{"compound": "substrate-free (11-20) slab of 7 cation planes cut from hexagonal La2O3 (space group P-3m1)", "system": "pristine surface, indexed using lattice parameters 3.9, 3.9 and 6.1 Å", "method": "r2SCAN+rVV10", "remark": "not checked against measurements; the k-mesh can miss a band edge", "average bulk-based EA of the two surfaces [eV]": 0.16}
{"compound": "interfacial S-vacancy–NH complex at the a-SiO2/1L-MoS2 interface", "system": "z = 1.5 Å into the MoS2 monolayer, with z = 0 at interface 1", "method": "HISS", "remark": "one site in one model; shallow levels aren't counted", "stable charge state across the band gap of monolayer MoS2 [e]": 0.00}
{"compound": "substitutional Cu on the Ni site at the Σ5(210)[001] symmetric tilt grain boundary of CsCl-type NiAl", "system": "GB solute coverage = 1.36 atoms nm⁻²", "method": "RPBE", "remark": "not checked against measurements", "segregation energy from the same sort of site in bulk NiAl (negative if bound) at the most stable site [eV]": -0.27}
{"compound": "vanadium interstitial in amorphous Cu50Zr50", "system": "geometry-optimized from the largest cavities, site average", "method": "r2SCAN", "remark": "this method missed its lab check; a learned potential made the glass; single hops understate the barrier to diffusion", "single-hop diffusion barrier, easiest hop [eV]": 0.67}
{"compound": "bare β-Ga2O3(010)", "system": "C atom (in C4H10Ga; bonded to 3 H and C; 2.4 Å above the adsorbate-free surface's top heavy atom) of reacted GaEt3 (split into C4H10Ga (on O) and C2H5 (on Ga)), coverage 0.73 per nm²", "method": "r2SCAN ΔSCF on r2SCAN+rVV10 geometries", "remark": "not checked against measurements; the surface is metastable, as it has a lower form; other products may be lower", "ΔE_B(C 1s) relative to C bound to 3 H and C in the free Ga(C2H5)3 molecule [eV]": -0.22, "initial-state part of the C 1s shift (relative to C bonded to 3 H and C in gaseous GaEt3) [eV]": 0.92, "final-state contribution to the C 1s core-level binding-energy shift relative to C bonded to 3 H and C in gas-phase GaEt3 [eV]": -1.14}
{"compound": "O vacancy near the interface of amorphous HfO2 on single-layer WS2", "system": "6.1 Å from interface 2 in a-HfO2, coordinated by 3 Hf", "method": "HSE06+D3(BJ)", "remark": "one site in one model; a nearby site is lower; a lower state of another sort isn't counted; not converged with the cell's size; a lower structure may be missing; this method missed its lab check", "effective correlation energy U (negative for negative-U behavior), charge state +1 [eV]": -0.58}
{"compound": "a-Si2N2O (1.7 NH2 nm⁻², 3.4 OH nm⁻², 3.4 NH nm⁻²)", "system": "etch step (*NH)(*O)SiF2 + HF(g) → (*O)SiF3···*NH2 (HF adding across the Si-N back bond, with a neighbouring group of the surface as the proton's relay; once the site has reacted with 1 HF), Si center with initial d(Si–F) = 1.58, 1.60 Å, d(Si–O) = 1.62 Å and d(Si–N) = 1.68 Å, cell area 1.18 nm²", "method": "r2SCAN+rVV10", "remark": "its edge-sharing tetrahedra may be unusually reactive; one patch of a glass that a learned potential made; one site of one small amorphous model; the product has a lower form; the surface is metastable, as it has a lower form", "outward dipole moment of the cell with the products adsorbed, relative to the unreacted surface [e Å]": -0.19}
{"compound": "ZB indium(III) phosphide", "system": "substitutional Rh on the In site, total magnetic moment 2 μB for q = 0 and 3 μB for q = -1", "method": "r2SCAN", "remark": "the spin is unsure; such values missed their lab check", "relaxation energy in charge state 0, from the equilibrium geometry of charge state -1 [eV]": 0.14, "electron–phonon coupling strength (Huang–Rhys factor) in charge state 0, from the geometry of charge state -1": 9.1, "1D effective phonon energy ħΩ, charge 0, 0/-1 CCD [meV]": 14, "relaxation energy in charge state -1, from the equilibrium geometry of charge state 0 [eV]": 0.15, "electron–phonon coupling strength (Huang–Rhys factor) in charge state -1, from the geometry of charge state 0": 9.4, "1D effective phonon energy ħΩ, charge -1, 0/-1 CCD [meV]": 14}
{"compound": "ScF3(100) at its fivefold site", "system": "reaction Sc* + 3 F* + 2 HI(g) → Sc vacancy + ScFI2(g) + 2 HF(g) at a top Sc atom (originally bonded to 5 F), 1.62 nm² cell", "method": "ωB97M-V//r2SCAN+rVV10", "remark": "r2SCAN+rVV10 missed its lab check on which materials etch; includes a rearrangement of the surface; the vacancy's form may be peculiar to r2SCAN+rVV10", "ΔE_overall per atom removed [eV]": 5.89}
{"compound": "wurtzite GaN with Be on 4.17% of the cation sites and Ge on 4.17% of the cation sites", "system": "stress-free, one quasi-random Ga44Be2Ge2N48 cell, uniform polarization reversal through the layered hexagonal structure", "method": "PBEsol", "remark": "not checked against measurements", "polarization switching barrier [meV per formula unit]": 457.0, "reaction energy of polarization switching, E_final − E_initial, without dopant rearrangement [meV per formula unit]": -0.6, "spontaneous polarization P_s (half the switched charge along c) [μC/cm²]": 135.1}
{"compound": "ZrO2:Ga (Pca2₁, 6.25% cation-site substitution, 1.56% of O sites vacant for charge balance)", "system": "Zr30Ga2O63 SQS (one configuration), (001) film strained biaxially by 0%, collective polarization reversal with role reversal of polar and spacer layers", "method": "HSE06 on r2SCAN+rVV10 geometries", "calculated energy gap (at the transition state) [eV]": 5.15}
{"compound": "zinc-blende GaAs", "space_group": "F-43m", "system": "interstitial Ti, charge +1, 3 unpaired electrons, no free-carrier scattering, 1e20 defects/cm³", "method": "r2SCAN + T-matrix and Boltzmann transport", "remark": "this method missed its lab check on dopants that give free carriers; the defect's scattering is probably a little low; leaves out scattering by the defect's spin or reorientation", "phonon thermal conductivity k_ph at 300 K for a Casimir length of 20 nm [W/m-K]": 5.31, "phonon thermal conductivity k_ph at 300 K for a Casimir length of 100 nm [W/m-K]": 10.6, "phonon thermal conductivity k_ph at 300 K for a Casimir length of 1000 nm [W/m-K]": 19.4}
{"compound": "a-InGaZnO4", "system": "Zn atom (neighbours O at 1.89, 2.04, 2.07, 2.11 and 2.37 Å; nearest metal Zn at 2.93 Å; 2.5 Å from the defect) at interstitial H (charge +1; as a hydroxyl; nearest metals In at 2.5 Å, Zn at 2.5 Å, Zn at 2.5 Å, Ga at 2.8 Å and Zn at 3.1 Å)", "method": "r2SCAN", "remark": "not checked against measurements; a learned potential made the glass; without the cell's charged background, about 0.2 eV higher per unit of positive charge; with the core hole its sign may differ", "initial-state Zn 1s binding energy relative to the average for zinc in the defect-free film [eV]": 0.17, "ΔE_B(Zn 1s, initial state) with respect to the same site in the defect-free cell [eV]": 0.41}
{"compound": "monoclinic hafnia", "system": "substitutional W on the Hf site complexed with interstitial H, charge 0, C1 symmetry, local vibrational mode: the highest of 3, mainly a stretch of W-H", "method": "r2SCAN", "harmonic vibrational frequency [cm^-1]": 2157, "harmonic vibrational frequency of the deuterated defect (H → D) [cm^-1]": 1531}
{"compound": "NH3-aided aqueous reaction of water with the SiGe model cluster SiH2(OH)-GeH3 that breaks the Si–Ge bond", "system": "explicit solvation by 3 further H2O, 1 mol dm⁻³ etchant, direct mechanism involving no adduct, as an alternative to the lowest route found", "method": "r2SCAN-D4/SMD//B3LYP-D4", "remark": "this method missed its lab check; ωB97M-V's barriers for Ge and SiGe are far above those from measured etch rates", "Gibbs energy of activation at 25 °C taken as the largest increase from the reactants or any preceding minimum [kJ/mol]": 36.1}
{"compound": "CoSi2", "space_group": "Fm-3m", "system": "Cd migration by the vacancy mechanism, on Si's site, paired with a vacancy of Si", "method": "r2SCAN", "remark": "not checked against measurements; a structure wasn't relaxed in its final electronic state; activation energies built on it missed their lab check", "activation energy for migration in three dimensions [eV]": 1.85, "highest saddle-point energy for solute jumps, relative to the most stable solute–vacancy pair [eV]": 1.85}